With r2SCAN, we obtain for a (11-20) slab of Sc2NSe (No. 166) (remark: on (11−20), N next to Sc, H to N and Sc) a DFT-r2SCAN reaction barrier for NH3 dissociation from the adsorbed molecular precursor of 0.36 eV and a r2SCAN transition-state energy for NH3 dissociation of -0.82 eV. Calculations on a (211) slab of Nd5NSe4 (No. 11) with r2SCAN (remark: on (211), N next to Nd, H to N and Nd) yield a DFT-r2SCAN reaction barrier for NH3 dissociation from the adsorbed molecular precursor of 0.49 eV and a r2SCAN transition-state energy for NH3 dissociation of -0.34 eV.